Calculated properties

crystal; case; method; remark; result
GaN(0001) surface with 75% of the surface Ga sites terminated by OH and 25% by H2O; "band of the scissor of OH2 bonded to Ga (the lower in wavenumber of 2 such; 2 modes per cell), simulation cell of 1.0 nm²"; r2SCAN+rVV10; "not checked against measurements; the slab has an unscreened polarization field"; infrared intensity I⊥ (per cell, field perpendicular to the surface plane) 18 km/mol
β-Si3N4(0001) with 6.0 NH2 and 6.0 NH per nm²; "band of the antisymmetric N-H stretch of hydrogen-bonded NH2 bonded to Si (one mode per cell) at the reacting site before the step N-MoF5* + N2H4 → N-MoF4(NHNH2)* + HF (earlier: MoF6 binds at N-H and loses F as HF; one surface proton had also moved), 1.5 nm² cell"; rev-vdW-DF2; not checked against measurements; infrared intensity I⊥ (per cell, field perpendicular to the surface plane) 10 km/mol
Ge(100)-(2×1), with one OH and one H on each dimer, and every OH on the same side of the row; "band of the C-C stretch of CH3 bonded to C (mixed with the N-C stretch of CH3 bonded to N; rock of CH3 bonded to C; the lower in wavenumber of 2 such; one mode per cell) at the reacting site after the step O-H* + Hf(NEtMe)4 → O-Hf(NEtMe)3* + HNEtMe, 1.3 nm² cell"; DFT (PBEsol); "not checked against measurements; the product may have lower forms; rough, from few k-points"; IR intensity per cell summed over both in-plane directions 120 km/mol
alpha-cristobalite SiO2 (101) surface carrying 4.9 × 10¹⁴ NH2/cm²; band of the scissor of NH2 bonded to Si (one mode per cell) at the reacting site after the step N-H* + Hf(NEtMe)4 → N-Hf(NEtMe)3* + HNEtMe, simulation cell of 1.6 nm²; DFT (PBEsol); "not checked against measurements; one of several forms of this termination; the product may have lower forms"; infrared intensity I⊥ (per cell, field perpendicular to the surface plane) 11 km/mol
Si(100)-2×1 saturated with one OH and one H per dimer (OH groups aligned on one side of the row); band of the antisymmetric Si-O stretch of O bonded to two Si (one mode per cell) at the reacting site after the step O-H* + SiMe3(NMe2) → O-SiMe3* + HNMe2, simulation cell of 1.2 nm²; DFT (PBEsol); "not checked against measurements; the product may have lower forms"; infrared intensity I⊥ (per cell, field perpendicular to the surface plane) 220 km/mol
H/Si0.5Ge0.5(100)-(2×1) with two H per dimer (one on each atom); band of the bend of SiH bonded to three Ge (one mode per cell), simulation cell of 1.2 nm²; DFT (PBEsol); "not checked against measurements; one random arrangement of the alloy"; infrared intensity I⊥ (per cell, field perpendicular to the surface plane) 0.0 km/mol
hydroxylated monoclinic HfO2(-111) with terminal and bridging OH densities of 2.3 and 2.3 nm⁻² respectively; "band of the bend of OH bonded to two Hf (the lower in wavenumber of 2 such; one mode per cell) at the reacting site before the step Mo(CO)6 → Mo(CO)5* + CO, simulation cell of 1.3 nm²"; rev-vdW-DF2; not checked against measurements; infrared intensity I⊥ (per cell, field perpendicular to the surface plane) 31 km/mol
AlN(10-10) slab with a single H adsorbed on every top-layer N and a single NH2 on every top-layer Al; band of the symmetric N-H stretch of hydrogen-bonded NH2 bonded to Al (one mode per cell) at the reacting site after the step N-H* + Hf(NMe2)4 → N-Hf(NMe2)3* + HNMe2, simulation cell of 0.9 nm²; DFT (PBEsol); "not checked against measurements; the product may have lower forms; rough, from few k-points"; IR intensity per cell summed over both in-plane directions 300 km/mol
hydroxyl-covered (0001) face of alpha-Al2O3 with 15.3 bridged OH groups/nm²; "band of the antisymmetric Mo-O stretch of O bonded to two Al and Mo (mixed with the bend of OH bonded to two Al; skeletal bend at Al bonded to six O; one mode per cell) at the reacting site after the step O-H* + O-MoF5* → (O)2MoF4* + HF (earlier: MoF6 binds at O-H and loses F as HF), simulation cell of 1.4 nm²"; DFT (PBEsol); "not checked against measurements; the product may have lower forms; less sure, as it couples to atoms that were held; rough, from few k-points"; IR intensity per cell summed over both in-plane directions 1600 km/mol
GaAs(100)-(2×2), ending in As-S pairs; "band of the As-S stretch of S bonded to As and two Ga (mixed with the symmetric Ga-S stretch of S bonded to As and two Ga; one mode per cell), simulation cell of 1.3 nm²"; r2SCAN+rVV10; not checked against measurements; infrared intensity I⊥ (per cell, field perpendicular to the surface plane) 0.9 km/mol